Task: estimate the r²SCAN result for the (110) surface of cubic LaAgZn₂ (Fm3̄m) (9.7 Å thin film).
Answer: E_vac − EF 3.5 eV

Task: estimate the HSE result for the (100) surface of BaIrCu (C2/m) (15.9 Å film).
Answer: E_vac − EF 2.4 eV

Task: estimate the vdW-DF3-opt2 result for the (110) surface of monoclinic NbP₂ (C2/m) (6.0 Å thin film).
Answer: E_vac − EF 5.1 eV

Task: estimate the mBEEF result for the (110) surface of Sc4AgZn (P4/mmm) (9.2 Å film).
Answer: E_vac − EF 3.3 eV

Task: estimate the DFT-LDA result for the (112̄0) surface of rhombohedral Ba₂PtNi (R3m) (4.3 Å thin film) (remark: doubtful).
Answer: E_vac − EF 2.2 eV

Q: What does GGA-PBEsol give for the (001) surface of TiVSi4 (C2/m) (7.1 Å film)?
A: The E_vac − EF is 4.4 eV.

Q: What does MS-B86bl give for a (10-11) film of IrRh2In4 (about 8 Å thick (on the ordered crystal's own axes), with Ga for the outermost In)?
A: The E_vac − EF is 4.2 eV.

Task: estimate the GGA-PBEsol result for the (112̄0) surface of hexagonal Pt₂SnBi (P6̄m2) (8.5 Å thin film).
Answer: E_vac − EF 4.5 eV